Simulation summary

r²SCAN+rVV10 predicts that AgCd2InS4 (Cm) has a b-axis electron effective mass of 0.14 m₀, a conduction-band effective mass along the bc-plane normal of 0.15 m₀ and an electron effective mass along c of 0.16 m₀. r²SCAN+U predicts that Cu₂PdF₈ (P2₁/c, No. 14) has a nearest-neighbour Cu–F distance of 1.88 Å and a nearest-neighbour Pd–F distance of 1.91 Å. r²SCAN gives Fe₂MnAl (Immm, No. 71) a Re(ε) at 633 nm of -1.1 and an imaginary relative permittivity (2nk) at 633 nm of 28. r²SCAN gives CaZnP (C2/m, No. 12) an elastic modulus c44 of 22.2 GPa, an elastic modulus c55 of 42.5 GPa, an elastic modulus c66 of 40.2 GPa, an elastic modulus c15 of -3.7 GPa, an elastic modulus c25 of -8.3 GPa and an elastic modulus c35 of 6.0 GPa.